DFT results

r²SCAN gives Li3Zn (space group No. 139) (on the lattice of Pd3Zn) (remark: without LO-TO splitting) a highest phonon wavenumber at q = 0 (without LO–TO splitting) of 446 cm⁻¹.
r²SCAN predicts that Ge2Si (space group No. 140) (remark: without LO-TO splitting) has a highest phonon wavenumber at q = 0 (without LO–TO splitting) of 237 cm⁻¹.